Simulation summary

Calculations on a surface Mo atom (bonded to 10 Mo, and to S of the adsorbate; 0.1 Å above the adsorbate-free surface's top heavy atom; one of 2 alike) beside intact adsorbed EtSH on uncovered (110) face of molybdenum (coverage = 0.89/nm2) with r2SCAN+rVV10 (remark: at best metastable, as a reacted form is lower) yield a minimum Mo–Mo bond length of 2.68 Å, a longest Mo-Mo bond distance of 3.16 Å and a length of the Mo-S bond to the adsorbed species of 2.43 Å.